[DFT-HSE06] Li3BO3 in P21/c, B vacancy (remark: further charges may be stable): ε(−1/−3) − E_v = 3.82 eV, E_c − ε(−1/−3) = 3.45 eV
[r2SCAN with HSE06 band edges] strontium bismuth vanadium oxide Sr2BiV3O11 in P-1, #2, N_O center, on the 2i (0.47, 0.66, 0.41) site: ε(+3/+2) − E_v = 0.88 eV, E_c − ε(+3/+2) = 3.16 eV, ε(+2/+1) − E_v = 1.50 eV, E_c − ε(+2/+1) = 2.54 eV, ε(+1/−1) − E_v = 1.77 eV, E_c − ε(+1/−1) = 2.27 eV
[DFT-HSE06] ordered zinc-blende GeSi, Ag_i migration, singly positive: migration barrier in all three dimensions = 0.46 eV
[DFT-HSE06] (01-15) Ba2C6CaN6O6 surface in R-3, #148, O termination above O and N, from the bulk band edges: electron affinity χ = 1.13 eV
[DFT-HSE06] (11-20) O9Si3SnSr surface in P-6c2, #188, SiO2 termination above O, from the bulk band edges: electron affinity χ = 3.34 eV
[DFT-r2SCAN] AlB2-type TaB2 in P6/mmm, neutral Ta vacancy, Ta-rich: energy of formation with atoms fixed at their unrelaxed positions = 0.33 eV, total moment difference (final − initial) = 0.0 μ_B
[DFT-HSE06] (111) S4Sc2Zn thiospinel surface, half a plane of Sc termination above Zn, from the bulk band edges: electron affinity χ = 3.60 eV
[r2SCAN+rVV10 with HSE06 band edges] defect chalcopyrite Ga2Te4Zn: p-type limit of E_F − E_V = 0.33 eV, n-type pinning energy below the conduction band minimum = 0.56 eV